Simulation summary

thermal ALD of CuAl2 on Al/Cu-terminated θ-CuAl2(101) from Cu(hfac)(cod), then Al(CH3CH(CH2)CH3)3, doses: 10 Pa for 2 s then 100 Pa for 10 s, with 5 s purges, cod: 1,5-cyclooctadiene, hfac: hexafluoroacetylacetonate
functional: a mean-field microkinetic model on r²SCAN+rVV10//rev-vdW-DF2 (worse than guessing on published processes)
remark: this model missed its lab check; the precursor already loosens a ligand as it lands; the model has no sink for the precursor's carbon, so any that stays limits growth; saturation is unsure, as dense layers rebuild the surface; no growth of CuAl2, with solid AlF3 favoured; that may be false, as this functional puts deposition too far uphill; the co-reactant alone keeps depositing its own metal
net Al growth per cycle (100 °C): 0.00 atoms/nm²
net Cu growth per cycle (100 °C): 0.00 atoms/nm²